[r²SCAN] Hf5C4N(001) surface (space group I4/m, no. 87), slab thickness = 4.6 Å: work function = 2.69 eV
[AM05] YZnRhGe2 (space group I-4m2, no. 119) (remark: doubtful: it includes the strain energy of another functional's geometry): formation energy = -0.65 eV/atom
[rev-vdW-DF2] Hf4AlC3 (space group P63/mmc, no. 194): density of states within about 0.4 eV of the Fermi level = 0.212 states/eV per atom
[PBEsol] TiNbMo (space group P3m1, no. 156): elastic Debye temperature = 318.8 K